Calculated properties

| crystal | symmetry | case | method | remark | result |
|---|---|---|---|---|---|
| CsHO | No. 36 | cell parameters taken from RbHO | r2SCAN | without LO-TO splitting | top zone-centre optical mode 3464 1/cm |
| CuPb₂As₃ | No. 9 | - | MACE-MPA-0 (machine-learned potential) | - | Debye temperature from elastic wave velocities 148.0 K |